Simulation summary

According to r2SCAN, double perovskite Ca2LaTaO6 has a ⟨d_NN⟩ (Ca site, 6-fold coordination) of 2.445 Å.

According to r²SCAN+rVV10, CaFe2I6 in C2/m has a ⟨d_NN⟩ (Ca site, 6-fold coordination) of 3.082 Å.

According to PBEsol, calcium tungsten oxide in P2/c has a ⟨d_NN⟩ (Ca site, 6-fold coordination) of 2.343 Å.

According to PBEsol, CaSn5Te6 in C2/m has a ⟨d_NN⟩ (Ca site, 6-fold coordination) of 3.152 Å.

According to r2SCAN, Ca2P2O7 in C2/m has a ⟨d_NN⟩ (Ca site, 6-fold coordination) of 2.349 Å.

At the r2SCAN level, Ca6SSe3Te2 in C2/m shows a ⟨d_NN⟩ (Ca site, 6-fold coordination) of 3.028 Å.

According to r2SCAN, Ca2C3 in C2/m has a ⟨d_NN⟩ (Ca site, 6-fold coordination) of 2.632 Å.

According to r²SCAN+rVV10, Ca2SnI6 in C2/m has a ⟨d_NN⟩ (Ca site, 6-fold coordination) of 3.131 Å.